DFT results

* amorphous HfO2 with 6.7 OH per nm², then modified (added HCl: 5.0 per nm²), recoil ejection of HfCl3 from the surface, outward kick normal to the surface on all of HfCl3 including shared ligands, 4 Hf-O and 1 Cl-Hf bonds to the surface, Hf 1.85 Å below the highest atom, A = 1.19 nm², T = 0 K: r2SCAN molecular dynamics (remark: not checked against measurements; may be off, as the trajectory didn't conserve energy well; a learned potential made the glass) estimated final outward KE of escaped HfCl3(OH) following a recoil of 8.154 eV 0.14 eV